orthorhombic CoFe2Ni5 (#47), neutral Ni vacancy (site 4 of 4), 32-atom cell; r2SCAN meta-GGA; density of states within about 0.4 eV of the Fermi energy 0.545 states/eV per atom; spin polarization near E_F -51.40 %; cell spin magnetic moment 45.21 μ_B; highest spin moment of any atom 3.160 μ_B
tetragonal GeSe2 (110) (#122), 15.0 Å film; DFT-LDA; electron affinity 4.98 eV
hexagonal Se2Ta (#194), S atom occupying a Se lattice site, 1 in 16; PBE+D3(BJ) (remark: doubtful); density of states within about 0.4 eV of the Fermi energy 0.636 states/eV per atom
tetragonal CoFe2Mn (110) (#99), 3.9 Å film; DFT-LDA (remark: doubtful: it includes the strain energy of another functional's geometry); γ_surf 3.09 J/m²
tetragonal AgCsO (#139), neutral interstitial H, 36-atom cell, from the pure elements; r2SCAN meta-GGA; energy of formation 0.95 eV
hexagonal N3Nb2Ta (#187), neutral Nb on the Ta site, 24-atom cell; TPSS; density of states within about 0.4 eV of the Fermi energy 0.102 states/eV per atom
monoclinic Ge5Si3 (#8), Sb atom occupying a Si lattice site (site 3 of 3), 1 in 12; DFT (PBEsol); lattice parameter a 13.14 Å; b 3.981 Å; c-axis lattice parameter 6.892 Å; average distance from the impurity site to the 4 nearest atoms 2.635 Å; change in average atomic volume 1.761 %
Ge2SiC3 (Cm), (010) surface, 4.8 Å film; SCAN (remark: doubtful: it includes the strain energy of another functional's geometry); γ_surf 1.27 J/m²
tetragonal OPd, neutral native O interstitial, 32-atom cell; r2SCAN meta-GGA (remark: doubtful: the moment doesn't fit the electron count, so bands are partly filled on this k-mesh); cell spin magnetic moment 1.002 μ_B; highest spin moment of any atom 0.208 μ_B
rutile O2Sn (#136); DFT (PBE); calculated band-gap energy 0.63 eV; vs measured: band gap 3.7 eV (rutile)
monoclinic InN4Sc3 (#12), neutral Sc vacancy (site 2 of 4), 32-atom cell; DFT (PBE) (remark: doubtful: the moment doesn't fit the electron count, so bands are partly filled on this k-mesh); cell spin magnetic moment 0.641 μ_B; highest spin moment of any atom 0.203 μ_B
ScAlSb2 (R3m), (11-20) surface, 4.5 Å film; SCAN (remark: doubtful: it includes the strain energy of another functional's geometry); γ_surf 0.45 J/m²
hexagonal Pt2Sn3 (#194), neutral Sn on the Pt site, 30-atom cell; DFT (PBEsol); average outward displacement of the defect's nearest neighbors 0.154 Å; maximum atomic displacement in the host lattice 0.229 Å
orthorhombic Mo3Si8W (010) (#71), 3.9 Å film; DFT (PBEsol); work function 4.45 eV
CuNbO3 (R-3c), Mo substituting for Nb, 1 in 8; PW91 (remark: doubtful); cell spin magnetic moment 0.327 μ_B; highest spin moment of any atom 0.169 μ_B
In3AlAs4 (Cm), (010) surface, 4.2 Å film; revTPSS; electron affinity 3.57 eV